When W diffusion along the coincidence interface of Ir(111) with Ti-terminated TiN(111) (matched at 16:13 surface cells, rotated by 13.9°, TiN strained by 0.8% and 0.8%) is calculated with RPBE (remark: the same calculation in r2SCAN missed its lab check; an idealized interface; metastable, as the host can rebuild around the defect), the energy change on segregation from the lowest-energy site in bulk Ir (negative if energetically favourable) is 0.21 eV. We ran LAK with a full core hole on r2SCAN geometries on an O atom (of a hydroxyl; neighbours Zn at 2.06 Å (which has 4 O), In at 2.28 Å (5 O), In at 2.38 Å (5 O); H at 0.981 Å; 0.98 Å from the defect) at interstitial H (charge +1; as a hydroxyl; nearest metals Zn at 2.4 Å, In at 2.7 Å, In at 2.7 Å, Zn at 2.9 Å and Zn at 3.0 Å) in amorphous In-Ga-Zn oxide (In:Ga:Zn = 2:1:3) (remark: such values missed their lab check; a learned potential made the glass) and found that its O K-edge XANES onset shift (same atom, with defect minus without) is 1.78 eV and its ΔE_centroid (O K-edge XAS, relative to the same atom without the defect) is 0.63 eV. When a pair made of the C interstitial and a missing Y atom in YAl3 (P63/mmc, no. 194) is calculated with r2SCAN (remark: not checked against measurements; probably only metastable against splitting into two defects), the formation energy relative to the most stable C site in the extreme Al-rich limit, where a native defect has zero formation energy is 1.13 eV, the formation energy relative to the most stable C site in the extreme Y-rich limit, where a native defect has zero formation energy is 4.67 eV and the relative formation energy of C (most stable site = 0) at chemical potentials midway between the two limits is 2.90 eV. We ran r2SCAN on Na-doped m-ZrO2 (P21/c), 6.25 cat% Na, with 4.69% compensating O vacancies (0 GPa, Zr30Na2O61 quasirandom supercell, single configuration) (remark: not checked against measurements) and found that its average ion-clamped dielectric constant ε∞ is 4.64. When a pair made of a Hf substitutional on Si and a Mg substitutional on Si in beta-silicon nitride (P63/m, no. 176) (energetically preferred configuration in each charge state) is calculated with HSE06 (remark: not checked against measurements), the ΔEf (q = -2, EF = E_VBM) at a hydrostatic volume change ΔV/V0 = -1.5% is 504 meV, the ΔEf (q = -2, EF = E_VBM) at a hydrostatic volume change ΔV/V0 = +1.5% is -504 meV, the formation enthalpy change of the defect in charge state -2 with -2% equibiaxial strain in the (001) plane, Fermi energy at the valence-band edge is 700 meV, the formation enthalpy change of the defect in charge state -2 with +2% equibiaxial strain in the (001) plane, Fermi energy at the valence-band edge is -827 meV, the strain-induced shift in formation energy for the lowest-energy defect orientation, uniaxial stress along [100], -1% strain, q = -2, EF = E_VBM is 10 meV and the strain-induced shift in formation energy for the lowest-energy defect orientation, uniaxial stress along [100], +1% strain, q = -2, EF = E_VBM is -228 meV. We ran LAK on r2SCAN geometries on heavily doped InSb (F-43m) with 3.12% substitution of Sb by Te ([Te] = 4.5×10²⁰ cm⁻³) (periodically arranged neutral impurities, cell dimensions from r2SCAN+rVV10 for the undoped crystal, no spin-orbit interaction) (remark: not checked against measurements) and found that its shift of the valence band maximum on doping, referenced to the host atomic cores is -0.060 eV, its retained spectral weight at the valence band maximum (VBM) is 99 %, its Te character at the top of the valence band is 1.5 %, its ΔEC on doping (host-core aligned) is -0.069 eV, its spectral weight PKm(k) of the conduction band edge state is 99 % and its projection of the CBM state onto Te is 1.5 %. When Mg on Al's site next to Zn on Al's site in alpha-Al2O3 (R-3c) (charge -1, spin 1/2, about C1 symmetry, nucleus: O with 3 Al at 1.82 to 1.96 Å and 1 Mg at 2.09 Å, 2.73 Å from the atom with the most spin) is calculated with PBEsol on HSE06 geometries (remark: HSE06, which gave the structure, may spread the hole too far; the sign means little, as η is near 1), the CQ(¹⁷O) is -1.53 MHz. We ran r2SCAN on a Ga atom (bonded to 5 O; 2.42 Å from the defect) at interstitial H (charge +1; as a hydroxyl; nearest metals Ga at 2.4 Å, Ga at 2.4 Å, Ga at 2.8 Å, Zn at 2.9 Å and Ga at 3.0 Å) in a-In–Ga–Zn–O with cation ratio In:Ga:Zn = 1:4:1 (remark: such values missed their lab check; a learned potential made the glass) and found that its gallium-71 quadrupolar coupling C_Q is -17.3 MHz and its electric field gradient asymmetry parameter is 0.77.